Mo7V5 [C2/m]
functional: DFT (r2SCAN)
shortest interatomic distance: 2.622 angstrom

Ta5Te2 [I4/mmm]
functional: HSE06+D3(BJ)
calculated band gap Eg: 0.00 eV

GaV2C [P63/mmc], Zr substituting for Ga, 1 in 8
functional: DFT (r2SCAN)
cell length a: 2.913 angstrom
unit-cell parameter c: 13.06 angstrom
⟨d⟩ from the doped site to its 12 NNs: 2.866 angstrom
atomic volume change ΔΩ/Ω0: 1.901 %

Al3In4P3As4 [Cm], Hg substituting for Al (site 2 of 3), 1 in 9
functional: r²SCAN+D3(BJ)-ATM
remark: doubtful: the moment doesn't fit the electron count, so bands are partly filled on this k-mesh
calculated max. energy gap near EF: 1.050 eV
calculated highest occupied to lowest unoccupied eigenvalue gap: 0.000 eV

GeSi2 [P63/mmc], neutral native Ge interstitial, 36-atom cell, Si-rich
functional: DFT (r2SCAN)
defect formation energy: 3.44 eV

NiAuSnSb [P3m1], Ga substituting for Sn, 1 in 9
functional: hybrid DFT (HSE06)
density of states within about 0.4 eV of the Fermi energy: 0.305 states/eV per atom

MnYSiN(100) surface [P4/nmm], 5.4 Å film
functional: DFT (r2SCAN)
work function φ: 3.65 eV

HfTiCu [P4/mmm], (101) surface, 11.7 Å film
functional: DFT (PBEsol)
density of states within about 0.2 eV of the Fermi energy: 0.867 states/eV per atom